Calculated properties

Within DFT-LDA, Cd2Mg2SeTe3 (space group P3m1, no. 156) is found to have an atomic volume of 31.6 Å3/atom.